Calculated properties

PET-OMat-S (machine-learned potential) run on W2Mo2Ni (P1, #1), +1.5% isotropic strain within the (001) plane finished: energy relative to the unstrained structure = 4.523 meV per atom, mean biaxial stress (tension positive) = 3.091 GPa
r2SCAN run on Ca3GeO (Imma, #74), +1% axial strain in the [100] direction finished: energy relative to the unstrained structure = 0.810 meV per atom, uniaxial stress σ (positive in tension) = 1.238 GPa
PBEsol run on Fe2Si (P-3m1), -0.8% uniaxial strain along [0001] finished: energy relative to the unstrained structure = 0.860 meV per atom, uniaxial stress σ (positive in tension) = -3.367 GPa
PET-OMAD-S (machine-learned potential) run on Ag2Bi2ZrO4Se2 (I4/mmm, #139), -1.5% isotropic strain within the (001) plane finished: energy relative to the unstrained structure = 5.898 meV per atom, mean biaxial stress (tension positive) = -3.956 GPa